Calculated properties

formula	space group	theory	theoretical bandgap [eV]	observed
wurtzite GaAs	P63mc	HSE06@PBE	0.83	GaAs (F-43m): band gap 1.35 eV (direct)